Relaxed structures from a DFT study of interstitial H near the interface of Hf0.5Zr0.5O2/SiO2 on Si(001)

They can include metastable forms and reference structures, such as a clean host or a free molecule. Learned potentials proposed many of the starting structures, and made any amorphous part.

A periodic cell (H9Hf34O260Si244Zr32, net moment 1 μB), relaxed in HSE06:
579
Lattice="10.8885 10.8885 0 -10.8885 10.8885 0 1.0861 -0.355 38.0228" pbc="T T T"
O -2.564 8.11 0.211
O -8.031 13.618 0.163
O 2.858 13.616 0.17
O -2.561 18.998 0.224
Si -1.426 9.267 0.267
Si -6.856 14.744 0.292
Si 4.038 14.735 0.298
Si -1.419 20.151 0.276
Si 1.599 1.73 0.423
Si 2.009 7.06 0.393
Si -6.771 9.405 0.44
Si 4.114 9.39 0.439
Si 1.604 12.612 0.439
Si 2.025 17.951 0.377
Si -3.685 6.972 0.496
Si -3.681 17.86 0.508
Si -1.707 3.575 0.624
Si -3.381 12.682 0.592
Si 7.513 12.682 0.589
Si -1.705 14.458 0.631
Si 0.246 8.156 1.555
Si 2.84 10.943 1.636
Si -8.054 10.952 1.633
Si 0.255 19.036 1.551
Si 3.032 5.464 1.728
Si -2.4 10.904 1.725
Si 8.491 10.904 1.726
Si -5.214 13.677 1.668
Si 5.679 13.669 1.67
Si 3.035 16.353 1.721
Si -2.575 5.389 1.804
Si -5.245 8.197 1.752
Si 5.643 8.194 1.757
Si -2.57 16.274 1.811
Si 0.108 2.766 1.859
Si 0.109 13.651 1.867
Si -1.099 6.799 2.999
Si -9.353 9.538 3.003
Si 1.533 9.538 3.006
Si -6.612 12.276 2.988
Si 4.279 12.27 2.989
Si -1.092 17.684 3.001
Si 1.564 4.162 3.074
Si -6.54 6.805 3.129
Si 4.348 6.803 3.133
Si -3.849 9.574 3.055
Si 7.041 9.573 3.055
Si 1.567 15.052 3.072
Si -1.097 1.297 3.197
Si -3.958 4.112 3.162
Si -1.099 12.182 3.2
Si -3.959 15 3.165
Si -2.533 2.714 4.437
Si 0.218 5.496 4.442
Si -7.969 8.196 4.388
Si -2.477 8.17 4.376
Si 2.917 8.195 4.387
Si -5.252 10.922 4.388
Si 5.638 10.92 4.39
Si -7.955 13.636 4.385
Si -2.534 13.601 4.439
Si 2.935 13.635 4.381
Si 0.221 16.382 4.444
Si -2.474 19.056 4.374
Si -5.239 5.473 4.538
Si -10.624 10.841 4.498
Si 0.265 10.841 4.5
Si -5.238 16.361 4.542
Si -1.151 4.099 5.771
Si 4.258 4.089 5.807
Si -3.825 6.841 5.805
Si 1.573 6.853 5.779
Si -1.144 9.504 5.797
Si 4.29 9.548 5.761
Si -6.597 9.55 5.761
Si -9.276 12.266 5.79
Si -3.9 12.258 5.782
Si 1.612 12.267 5.789
Si 6.988 12.259 5.78
Si -1.15 14.985 5.773
Si 4.258 14.977 5.803
Si -3.824 17.729 5.806
Si 1.575 17.74 5.781
Si -1.145 20.392 5.796
Si 0.219 2.738 7.129
Si 2.917 5.484 7.134
Si -5.22 8.199 7.136
Si 5.667 8.199 7.136
Si -2.515 10.895 7.112
Si 8.37 10.895 7.111
Si -5.243 13.625 7.141
Si 0.22 13.624 7.131
Si 5.643 13.625 7.138
Si 2.918 16.369 7.135
Si -2.489 5.457 7.163
Si 0.215 8.168 7.165
Si -7.929 10.914 7.16
Si 2.958 10.913 7.159
Si -2.488 16.343 7.165
Si 0.215 19.054 7.165
Si -1.167 1.373 8.47
Si -3.884 4.091 8.493
Si 1.566 4.128 8.482
Si -6.586 6.818 8.489
Si -1.136 6.817 8.532
Si 4.301 6.82 8.491
Si -9.309 9.537 8.496
Si 1.578 9.54 8.5
Si -3.849 9.555 8.495
Si 7.031 9.557 8.496
Si -6.566 12.274 8.523
Si -1.165 12.261 8.476
Si 4.319 12.274 8.52
Si -3.881 14.979 8.499
Si 1.568 15.011 8.485
Si -1.137 17.703 8.535
Si 2.96 2.8 9.826
Si 0.176 10.881 9.83
Si 11.063 10.879 9.819
Si 8.351 13.606 9.849
Si 2.96 13.681 9.832
Si -5.232 5.455 9.858
Si 0.218 5.455 9.879
Si 5.656 5.457 9.86
Si -7.926 8.19 9.857
Si -2.511 8.188 9.874
Si 2.959 8.192 9.859
Si 8.37 8.189 9.869
Si -5.178 10.92 9.863
Si 5.698 10.921 9.866
Si -2.531 13.609 9.859
Si 0.22 16.338 9.88
Si 1.568 1.395 11.054
Si 1.568 12.283 11.073
Si -1.199 4.101 11.183
Si -3.886 6.825 11.211
Si 1.591 6.831 11.216
Si 6.994 6.833 11.214
Si -6.511 9.539 11.189
Si 4.362 9.546 11.199
Si -1.192 14.99 11.197
Si 1.594 17.716 11.212
Si 4.321 4.116 11.265
Si -1.176 9.551 11.264
Si 9.707 9.552 11.252
Si -3.854 12.256 11.286
Si 7.029 12.257 11.281
Si 4.324 15 11.264
Si 0.174 2.668 12.41
Si -7.894 10.999 12.366
Si 2.975 10.99 12.4
Si 0.184 13.56 12.436
Si -2.538 5.477 12.57
Si 2.971 5.525 12.602
Si -5.185 8.184 12.63
Si 0.226 8.186 12.576
Si 5.688 8.191 12.634
Si -2.537 16.38 12.569
Si 2.976 16.409 12.598
Si 0.222 19.075 12.558
Si -2.549 10.862 12.7
Si 8.331 10.86 12.688
Si -5.207 13.63 12.652
Si 5.683 13.629 12.656
Si 1.53 4.047 13.689
Si -9.198 9.624 13.678
Si 1.674 9.62 13.738
Si 1.539 14.952 13.715
Si -1.149 6.831 13.932
Si -6.607 12.215 13.923
Si -1.096 12.23 13.926
Si 4.281 12.221 13.93
Si 9.784 12.233 13.902
Si -1.152 17.739 13.935
Si -3.862 4.133 14.017
Si -6.61 6.91 14.036
Si 4.257 6.93 14.047
Si -3.867 15.032 14.002
Si -3.872 9.487 14.154
Si 7.007 9.495 14.151
Si 0.567 0.192 15.089
Si 2.611 2.524 15.057
Si 0.057 5.188 15.056
Si -7.603 8.767 15.148
Si 2.626 13.427 15.078
Si 0.05 16.1 15.063
Si -2.155 2.983 15.188
Si 3.283 8.788 15.211
Si -5.794 10.402 15.213
Si 5.099 10.417 15.226
Si 0.569 11.09 15.158
Si -2.158 13.889 15.171
Si -5.012 5.764 15.329
Si 5.867 5.775 15.304
Si -2.633 7.856 15.48
Si 8.241 7.872 15.483
O 1.561 1.388 15.595
O 1.569 12.299 15.602
O -1.037 4.096 15.661
O -1.047 15.004 15.653
O -3.815 6.777 15.772
O 7.069 6.779 15.754
H 0.848 5.803 16.144
H 0.815 16.723 16.164
O 3.023 3.376 16.378
O 3.048 14.229 16.425
O 0.269 21.074 16.432
O -2.722 13.141 16.505
O 8.175 13.127 16.53
O 0.328 10.265 16.557
H -5.533 10.818 16.621
H 5.379 10.84 16.628
O 2.462 19.481 16.584
O 5.158 5.387 16.715
O 2.499 8.664 16.678
O 5.187 16.254 16.748
O -1.968 8.103 16.972
O -2.021 19.015 16.991
Si 1.262 20.218 17.404
Si 1.304 9.387 17.529
Si 2.608 3.416 17.939
O -0.805 5.952 18.012
Si -2.995 13.635 18.017
Si 7.904 13.621 18.045
Si 2.577 14.318 17.969
O 6.485 14.4 18.019
O -4.381 14.465 17.983
O -0.909 16.85 18.042
O 1.096 4.02 18.117
Si 5.339 4.676 18.142
O 1.074 14.961 18.076
Si -1.077 7.535 18.216
O 0.351 8.291 18.235
Si 5.34 15.529 18.174
Si -1.113 18.446 18.222
O 0.345 19.135 18.164
O -1.636 3.527 18.504
O -8.941 10.287 18.493
O -8.189 12.803 18.494
O -1.629 14.385 18.504
O 3.847 4.228 18.619
O 2.589 12.847 18.605
O 3.836 15.112 18.648
Si -0.358 4.535 18.67
O 2.002 10.293 18.672
Si -0.384 15.44 18.664
O -3.358 12.371 18.927
O 7.619 12.378 19.007
O -4.938 5.585 19.345
O 5.927 5.641 19.302
Si -8.817 11.623 19.373
Si 2.017 11.668 19.528
O -1.837 7.749 19.662
O -1.787 18.78 19.688
O 0.59 1.282 19.809
O 0.48 12.072 19.885
O 6.726 10.123 20.027
O -4.285 10.158 20.065
O -0.14 15.679 20.233
O -0.17 4.767 20.253
Si -3.431 11.529 20.287
Si 7.623 11.457 20.32
O 9.21 11.142 20.587
O -1.874 11.201 20.64
O -7.945 11.304 20.68
Si -4.468 16.18 20.809
Si -4.519 5.234 20.872
O 2.88 11.529 20.881
O -3.016 15.538 21.045
Si -0.372 1.052 21.065
Si -0.534 11.939 21.11
O -3.068 4.601 21.171
Si -1.633 7.994 21.259
Hf 5.996 8.864 21.342
Si -1.669 18.991 21.297
Hf -4.84 8.851 21.408
O 6.41 6.768 21.494
O 5.265 15.095 21.499
O -5.511 15.156 21.509
O -4.543 6.702 21.583
O -0.458 8.962 21.596
O -4.017 12.307 21.569
O 7.121 12.149 21.679
O 3.253 16.713 21.715
O 3.092 3.028 21.77
O 3.242 5.723 21.809
Zr -1.154 15.413 21.843
O -0.558 19.973 21.809
O -0.787 2.415 21.911
Zr -1.157 4.5 21.872
O 4.16 8.235 21.946
O -0.807 13.357 21.906
O -6.694 8.319 21.979
O -1.511 6.605 22.143
O -2.968 8.556 22.077
O 7.853 8.662 22.09
O -1.54 17.567 22.097
O 1.651 18.779 22.127
Si 3.929 4.304 22.181
O 1.58 7.695 22.246
O 2.841 14.091 22.206
O 0.525 0.4 22.28
Si 3.872 15.313 22.254
O 0.124 11.194 22.392
Si 3.057 18.143 22.417
Si 3.044 7.182 22.453
Hf -8.016 12.027 22.513
O 5.397 10.332 22.612
Hf 3.125 11.987 22.783
O -5.181 10.131 22.885
Zr 0.722 9.267 23.168
O 0.394 15.733 23.203
Zr 0.774 20.189 23.221
O 0.359 4.815 23.27
O 2.608 10.015 23.305
Zr -3.315 6.645 23.396
Zr 7.598 6.748 23.371
O -8.194 10.163 23.537
Hf -4.29 11.944 23.49
Hf 6.587 11.808 23.563
O 4.868 12.845 23.617
O 1.586 2.128 23.665
O -6.366 12.386 23.724
O 1.577 12.742 23.759
O 3.847 4.364 23.881
O -4.455 5.045 23.879
O -2.45 13.05 23.948
O 3.815 15.531 23.908
O -2.054 15.866 23.915
O -4.454 16.055 23.867
Hf -0.399 1.689 23.98
O -2.062 4.943 24.008
Hf -0.468 12.456 24
O 8.447 12.969 24.044
O 3.366 7.172 24.12
O 5.878 7.713 24.104
O 3.338 18.118 24.085
O -4.995 7.649 24.247
Zr -6.496 9.165 24.238
Zr 4.449 9.274 24.191
Hf 1.827 14.746 24.243
H -2.836 9.696 24.324
Hf 1.806 3.993 24.437
O -3.214 10.538 24.593
O 0.578 18.705 24.628
O 0.597 7.895 24.749
O 10.692 10.757 24.748
Zr -0.513 6.129 24.811
O -0.203 10.653 24.808
Zr -0.499 16.94 24.797
O -2.191 7.519 24.855
O 6.267 10.223 24.922
O -2.169 18.373 24.873
Zr -3.396 14.567 24.961
Hf 5.048 6.028 25.055
Zr 7.495 14.564 25.103
Hf 5.017 16.819 25.09
O 3.716 11.221 25.16
O 0.101 13.959 25.32
O 0.125 3.043 25.416
O 1.337 16.352 25.534
O 1.307 5.567 25.614
O -4.345 12.568 25.575
O 6.585 12.627 25.552
Zr -6.304 13.37 25.565
O -5.774 10.372 25.748
Zr 4.527 13.094 25.794
O 2.672 3.035 26.014
O 2.702 13.919 25.959
O 5.551 14.923 26
O -5.323 15.037 26.008
Hf 2.163 7.366 26.123
O 3.727 8.789 26.096
O -7.58 8.88 26.07
Hf 2.014 18.204 26.154
O -4.152 6.194 26.397
O 6.652 6.386 26.408
O 3.724 6.023 26.566
O 8.704 9.759 26.574
Zr -3.949 10.668 26.62
O 3.733 17.03 26.603
O -1.139 5.974 26.665
O -2.155 9.646 26.715
O -1.097 16.947 26.711
Hf -0.318 10.434 26.849
Hf 10.633 10.465 26.811
Zr 6.921 10.664 26.79
Hf -2.574 7.565 26.92
Hf 8.311 7.604 26.893
O -9.198 11.517 26.937
O -2.904 3.729 27.005
O 1.305 9.133 26.98
Zr 3.051 10.488 27.022
O 1.491 11.688 26.977
O -3.009 14.611 26.972
O 0.833 19.711 26.985
O -0.991 12.326 27.089
O -0.834 1.475 27.212
Hf 0.891 13.608 27.232
Hf 1.03 2.596 27.319
Zr -7.445 10.507 27.286
O -6.412 12.327 27.345
O 4.729 11.795 27.42
O -4.282 8.725 27.522
O 6.558 8.886 27.655
Zr -4.403 15.864 27.934
Zr 6.507 15.787 27.993
O 1.929 6.912 28.15
O -0.879 7.835 28.169
O -3.748 11.95 28.214
O 7.304 12.034 28.23
O 1.814 17.681 28.184
O -0.453 3.901 28.308
O -0.575 14.76 28.268
Hf -2.109 13.36 28.391
O 2.212 14.629 28.409
O -1.172 18.717 28.378
O 2.261 3.746 28.477
Hf 8.909 13.408 28.465
O 4.912 14.531 28.521
O 4.87 3.847 28.623
Zr 3.362 5.502 28.625
Zr 3.314 16.326 28.558
O -2.861 6.145 28.67
O -2.931 16.979 28.67
Hf -0.914 5.827 28.871
O -5.71 6.38 28.908
O 5.156 6.513 28.912
O -8.452 9.642 28.895
O -6.059 10.18 28.937
O -0.263 10.312 28.94
Hf -1.002 16.689 28.93
O 2.8 9.71 28.996
O 10.517 10.31 28.952
Zr 0.828 8.498 29.096
Zr -5.385 12.911 29.127
Zr 0.65 19.333 29.066
Hf -5.174 8.303 29.287
Zr 5.615 12.751 29.282
O 0.988 1.787 29.434
Hf 5.77 8.391 29.48
O 0.884 12.752 29.47
O -3.655 14.312 29.452
O 7.299 14.324 29.506
O 5.418 10.519 29.761
O -7.11 12.27 30.026
O 3.727 12.399 29.974
O 0.226 6.886 30.235
Hf 2.383 2.921 30.341
O -1.7 12.733 30.294
Hf 2.337 13.83 30.308
O 0.155 17.75 30.285
O -3.597 8.404 30.368
O 9.285 12.768 30.358
O 2.917 5.08 30.503
O 7.364 8.195 30.481
Hf -7.567 10.24 30.528
O 2.927 15.949 30.455
Hf 3.614 10.39 30.64
Zr 10.838 11.352 30.644
Zr -0.048 11.372 30.653
O -1.346 4.653 30.843
O -6.439 8.607 30.938
O -1.361 15.525 30.87
O 4.444 8.52 31.022
O 0.862 9.349 30.997
O 0.965 20.24 30.982
O -5.078 13.379 31.309
O 5.836 13.389 31.348
Zr -3.021 14.104 31.451
Zr 7.913 14.123 31.503
O 1.961 0.85 31.69
O 1.049 3.671 31.726
O 1.951 11.741 31.695
O 1.049 14.596 31.744
Si -3.212 8.474 31.928
Si 7.711 8.4 32.04
Si -0.308 4.484 32.057
Si -0.318 15.388 32.092
O 3.491 3.341 32.185
O -3.8 4.937 32.175
Hf 0.244 7.843 32.227
O -1.75 7.896 32.159
O 3.484 14.247 32.178
O -3.825 15.81 32.169
Hf 0.284 18.737 32.248
O 2.431 18.098 32.306
O -1.704 18.759 32.289
O 2.399 7.202 32.359
O 7.449 9.942 32.426
O -3.451 9.996 32.402
O -1.033 11.032 32.381
O 9.865 10.956 32.363
Zr 2.516 5.175 32.578
Si -6.052 13.458 32.613
Si 4.817 13.472 32.615
Zr 2.521 16.07 32.555
O 0.333 5.794 32.731
O -3.104 12.622 32.735
O 7.815 12.578 32.717
O -4.382 7.614 32.759
O -7.713 9.829 32.766
O 3.184 9.833 32.803
O 0.342 16.701 32.757
O 6.524 7.581 32.873
Hf -6.804 7.971 33.009
Si 8.403 11.116 33.026
Si -2.501 11.161 33.029
O -6.612 11.994 33.047
O 4.249 11.986 32.975
O 4.754 16.861 33.027
O 4.741 5.956 33.067
Hf 4.059 7.953 33.052
Si -8.12 11.363 33.081
Si 2.729 11.357 33.093
O -1.108 3.575 33.171
Si 6.39 5.933 33.199
Si -4.49 5.978 33.16
O -1.089 14.473 33.209
O -5.453 14.199 33.94
O 5.427 14.183 33.947
O 0.263 8.713 34.01
O 0.313 19.599 34.032
O 1.929 0.793 34.392
O 1.916 11.673 34.414
O 2.442 5.233 34.533
O 2.473 16.133 34.508
O -3.698 5.899 34.581
O -2.649 10.97 34.647
O 8.264 10.954 34.649
O -3.672 16.71 34.602
Si -0.9 3.436 34.83
O 3.422 7.647 34.92
Si -0.885 14.322 34.858
O 3.447 18.547 34.871
O 0.625 2.886 35.181
O 0.64 13.773 35.212
O -1.626 7.467 35.342
O -1.602 18.337 35.349
O 3.485 2.548 35.434
O -1.274 4.908 35.372
O -2.075 13.386 35.379
O 3.493 13.409 35.44
O 8.801 13.389 35.353
O -1.242 15.789 35.423
Si 1.962 1.951 35.534
Si 2.451 6.492 35.546
Si -0.139 8.151 35.455
Si -5.778 13.691 35.469
Si 5.116 13.672 35.477
Si 2.486 17.391 35.523
Si -0.116 19.027 35.466
Si -2.407 6.071 35.563
O -4.684 12.478 35.632
O 6.209 12.455 35.62
Si 1.965 12.83 35.557
Si -2.389 16.941 35.581
Si -3.077 12.141 35.672
Si 7.82 12.129 35.662
O 0.942 7.011 35.825
O 0.98 17.898 35.833
O -0.088 9.234 36.695
O -5.456 14.701 36.712
O 5.445 14.679 36.716
O -0.077 20.111 36.704
O 1.882 1.256 36.996
O 2.869 5.925 37.009
O 1.887 12.13 37.014
O 2.925 16.824 36.981
O -3.027 6.009 37.062
O -3.024 16.902 37.075
H 5.844 9.607 37.249
O -2.741 11.678 37.172
O 8.161 11.683 37.166
H -0.15 3.643 37.314
H -5.039 9.624 37.253
H -0.135 14.529 37.328
O -6.773 7.925 37.99
O 4.112 7.908 37.993
